DFT results

orthorhombic Mg₂Sn₃Se₂Te₃ (space group Immm, #71), (001) in-plane biaxial strain of +1.5%, no out-of-plane cell relaxation by hybrid DFT (HSE06) -> calculated band gap 0.76 eV
CaAl2P2 (space group R-3m) by DFT (LDA) (remark: doubtful: the gap is so narrow that the bands may be crossed or inverted) -> calculated band gap 0.07 eV